Simulation summary

| Formula | Symmetry | Case | Method | Shortest O-N distance [Å] | Shortest O-Al distance [Å] | Distance of O from the nearest ideal N site (a vacated one) [Å] | Distance of O from the nearest vacated Al site [Å] |
|---|---|---|---|---|---|---|---|
| TiAlN2 | I41/amd | O trapped at a vacancy of Ti, O next to 1 N and 1 Al, one Al atom moved from its own site to a site of Ti, host N displaced off the lattice sites | r2SCAN meta-GGA | 1.42 | 1.84 | 0.89 | 1.5 |